Simulation summary

DFT-r2SCAN predicts that CrFe11Si4 in R-3m has an average QTAIM atomic volume of Cr of 9.6 Å^3, an average QTAIM atomic volume of Fe of 10.7 Å^3 and an average QTAIM atomic volume of Si of 12.5 Å^3.